Formula; System; Functional; Remark; Result
Si(100)-(2×1), with one OH and one H on each dimer, and every OH on the same side of the row; "N atom (in C11H24N3Zr; bonded to 2 C and Zr; accepting an H bond from O; one of 2 alike) of reacted ZrCp(NMe2)3 (turned into C11H24N3Zr (with H from the slab, on O)), coverage 0.85 per nm²"; r2SCAN ΔSCF on r2SCAN+rVV10 geometries; "its lab check passed, but had no case like this; other products may be lower"; core-level N 1s binding energy (from the vacuum level of the adsorbate-free surface, calibrated to one measured line) 402.10 eV
transition state for formation of SiH3SiHI2 and H2 from SiH2I2 and SiH4 by homogeneous vapor-phase silylation; on the singlet surface; ωB97X-D3(BJ); -; "H-H distance (forming bond) 1.21 Å; H-H Mayer bond order (forming bond) 0.23"